First-principles data

In₀.₅₆₂₅Al₀.₁₂₅Ga₀.₃₁₂₅As/In₀.₁₂₅Al₀.₈₇₅As heterostructure, coherently strained to (001)-oriented InP by HSE06 + spin-orbit coupling => conduction band offset (In₀.₁₂₅Al₀.₈₇₅As relative to In₀.₅₆₂₅Al₀.₁₂₅Ga₀.₃₁₂₅As) 0.625 eV, valence band offset (In₀.₅₆₂₅Al₀.₁₂₅Ga₀.₃₁₂₅As relative to In₀.₁₂₅Al₀.₈₇₅As) 0.283 eV, calculated E_g(In₀.₅₆₂₅Al₀.₁₂₅Ga₀.₃₁₂₅As) 0.771 eV, calculated E_g(In₀.₁₂₅Al₀.₈₇₅As) 1.68 eV